DFT results

Crystal & Space group & System & Theory & Remark & Binding energy E$_{b}$ between the vacancy and the S interstitial (zero-point vibrations omitted, positive if binding is favourable) [eV] & Vacancy trap binding energy for the sulfur interstitial (attraction positive, r2SCAN ZPVE included) [eV] \\
\hline
Ta2N & P-31m & S trapped at a vacancy of Ta, S next to 5 Ta and 1 N, host N displaced off the lattice sites & PBEsol on rescaled r2SCAN geometries & not checked against measurements; the lowest interstitial has a host atom off its site, which may take a high barrier to reach; in the undisturbed crystal it would dissolve less, bind to vacancies more strongly and perhaps move faster & 2.89 & 2.90 \\
TaN & P-62m & S trapped at a vacancy of N, S next to 5 Ta and 2 N & RPBE on rescaled r2SCAN geometries & not checked against measurements; the small cell strains the interstitial, raising its energy & 3.62 & 3.62 \\
W & Pm-3n & S trapped at a vacancy, the lowest of the inequivalent W sites, S next to 8 W & r2SCAN+rVV10 on rescaled r2SCAN geometries & not checked against measurements & 5.81 & 5.85 \\
Ni2Si & Pnma & S trapped at a vacancy of Si, S next to 9 Ni & PBEsol on rescaled r2SCAN geometries & not checked against measurements; the small cell strains the interstitial, raising its energy & 4.70 & 4.71 \\